Computed values

Ag<sub>2</sub>KCs<sub>3</sub>P<sub>2</sub> (Pm) by vdW-DF => average volume per atom 35.9 Å³ per atom